Computed values

Q: What does DFT (r2SCAN) give for Al2O3 in Pbcn?
A: The electronic dielectric permittivity εel (r2SCAN meta-GGA) is 3.18.
In the lab, Al2O3 (phase not stated) shows an electronic permittivity of 3.13 (square of refractive index).